Computed values

r²SCAN gives Hf3C2Sb (P6_3/mmc) a distance between the nearest hafnium and carbon atoms of 2.25 Å and a distance between the nearest hafnium and antimony atoms of 3.00 Å.

r²SCAN+U predicts that NiCuLiF6 (P4_2nm) has a distance between the nearest copper and fluorine atoms of 1.90 Å, a distance between the nearest nickel and fluorine atoms of 1.98 Å and a distance between the nearest lithium and fluorine atoms of 2.00 Å.

r²SCAN gives HfEuGe2O7 (C2) a distance between the nearest germanium and oxygen atoms of 1.73 Å, a distance between the nearest hafnium and oxygen atoms of 2.05 Å and a distance between the nearest europium and oxygen atoms of 2.39 Å.

r²SCAN gives Pd12WMg3 (P4/mmm) a shortest Pd–Pd bond length of 2.71 Å, a distance between the nearest tungsten and palladium atoms of 2.71 Å and a distance between the nearest magnesium and palladium atoms of 2.75 Å.

r²SCAN+U+rVV10 predicts that Sn2CrF6 (C2/c) has a distance between the nearest chromium and fluorine atoms of 1.96 Å and a distance between the nearest tin and fluorine atoms of 2.09 Å.

r²SCAN predicts that CaYbCN2Cl2 (Cm) has a distance between the nearest carbon and nitrogen atoms of 1.23 Å, a distance between the nearest calcium and nitrogen atoms of 2.44 Å, a distance between the nearest ytterbium and nitrogen atoms of 2.44 Å and a distance between the nearest ytterbium and chlorine atoms of 2.86 Å.

r²SCAN+rVV10 gives Ce4C2IBr4 (C2/m) a shortest C–C bond length of 1.41 Å, a distance between the nearest cerium and carbon atoms of 2.28 Å, a distance between the nearest cerium and bromine atoms of 2.99 Å and a distance between the nearest cerium and iodine atoms of 3.30 Å.

r²SCAN+rVV10 gives C13H21NO2 (P-1) a distance between the nearest hydrogen and nitrogen atoms of 1.04 Å, a distance between the nearest carbon and hydrogen atoms of 1.08 Å, a distance between the nearest carbon and oxygen atoms of 1.26 Å and a shortest C–C bond length of 1.39 Å.